Calculated properties

- Cs2H6NaY (100) surface [Fm-3m]: r²SCAN surface energy per unit area 0.30 J/m²
- Ti4CuAu3 [Pmm2], (011) surface: r²SCAN surface energy per unit area 1.76 J/m²